With GGA-PBEsol, we obtain for K₃TaNb₂O₉ (Cmmm) a formation enthalpy of -2.68 eV/atom.

Calculations on LaTiO₂S (P4/mmm) with GGA-PBEsol yield a formation enthalpy of -2.63 eV/atom.

With SCAN, we obtain for zinc-blende aluminium phosphide a formation enthalpy of -0.76 eV/atom. In experiments on it, the formation enthalpy is -164.5 kJ/mol (298 K, relative to white phosphorus).

Calculations on AgCu₄Al₅ (C2/m) with GGA-PBE yield a formation enthalpy of -0.17 eV/atom.

With PBE+U, we obtain for Eu₂Sn₃Ge₄ (Cmce) a formation enthalpy of -0.25 eV/atom.

With GGA-PBE, we obtain for K₂Ag₂SeTe (P4mm) a formation enthalpy of -0.65 eV/atom.

With GGA-PBEsol, we obtain for SiO₂ (silicon dioxide) (P6₂22) a formation enthalpy of -2.90 eV/atom. Experimentally, SiO2 (cristobalite) has a formation enthalpy of -909.5 kJ/mol (298 K, marked uncertain).

With PET-OMAD-S (machine-learned potential), we obtain for HgCdS₂ (Cm) a formation enthalpy of -0.41 eV/atom.